First-principles data

The (11-20) surface of ZrTiGe2 in P-6m2 (4.0 Å film) was studied in GGA-PBEsol (remark: doubtful: it includes the strain energy of another functional's geometry), where its E_surf equals 1.86 J/m2.